First-principles data

The recoil ejection of SiF2 from the surface of rearranged form of amorphous SiO2 with OH, then modified (added HF: 2.8 per nm²) (kick along the outward normal to the group SiF2 as a whole, which has 2 Si-O bonds to the surface and whose Si lies 3.09 Å below the highest atom, 1.45 nm² cell at 0 K) was studied in r²SCAN molecular dynamics (remark: not checked against measurements; a learned potential made the glass; the threshold for a recoil of one of its atoms alone could be quite different), where its threshold kick energy for the Si to escape as SiF₂O equals 20.2 eV.
Within RPBE, diffusion of the interstitial H along the coincidence interface of Si-terminated CoSi2(111) with β-Si3N4(0001) (matched at 4:1 surface cells, rotated by 0°, Si3N4 strained by -1.2% and -1.2%) (remark: the same calculation in r2SCAN missed its lab check; an idealized interface; depends on the coverage, as the cell is narrow) is found to have a migration barrier along [-101] of 1.25 eV, a migration barrier along [1-21] of 1.25 eV, an excess migration barrier over bulk for the easiest direction of 1.03 eV and a migration barrier in the easiest direction minus the bulk's, plus the segregation energy of -0.28 eV.
an extra Sb atom in hydrogenated amorphous silicon, with 10% H (charge -1, Fermi level at mid-gap, mean over cells' lowest sites) was studied in PBEsol on r²SCAN geometries (remark: not checked against measurements; a learned potential made the glass; the glass settled further in some cells; this method may prefer other sites), where its solution energy referenced to bulk Sb equals -0.05 eV and its E_sol (ref. free Sb atom) equals -3.15 eV.
Within HSE06 ΔSCF on r²SCAN+rVV10 geometries, a Mo atom (in Cl3HMoO; bonded to O and 3 Cl, and to 2 O of the surface) of the adsorbed product of the step O-MoCl4* + H2O → O-MoCl3(OH)* + HCl (earlier: MoCl5 binds at O-H and loses Cl as HCl) on hydroxylated monoclinic HfO2(-111), with 2.3 terminal OH and 2.3 bridging OH per nm² (coverage 0.76 per nm²) (remark: its lab check passed, but had no case like this; its calibration, in a metal, may not carry over; the product may have lower forms; about the mean of a spin-split line; functionals disagree widely; less sure for a transition metal in a compound) is found to have a binding energy Eb of the molybdenum 3d5/2 level with respect to the vacuum level of the surface without adsorbates (calibrated to one measured line) of 237.73 eV.